Simulation summary

Compound & Case & Theory & Remark & Initial-state In 1s core-level shift (CLS) from the mean In binding energy in the defect-free film [eV] & Initial-state indium 1s core-electron binding energy minus that of the same atom without the defect [eV] \\
\hline
InGaZnO$_{4}$ in the amorphous phase & In atom (bonded to 5 O; 3.54 Å from the defect) at an O vacancy holding one H (charge -1; as H on metal; the missing O was bonded to 1 In, 1 Ga and 1 Zn; nearest metals Ga at 1.4 Å, In at 1.7 Å, Zn at 2.2 Å, Zn at 3.3 Å and In at 3.5 Å) & DFT (r2SCAN) & not checked against measurements; a learned potential made the glass; metals trap two of the electrons, and in HSE06 such forms are almost never as stable as charge +1; without the cell's charged background, about 0.2 eV higher per unit of positive charge; with the core hole its sign may differ & 0.00 & 0.17 \\